Computed values

* AgAlO2 [P63/mmc]: G0W0 from r2SCAN, before the exciton calculated E_g (G0W0, no excitonic correction) 2.94 eV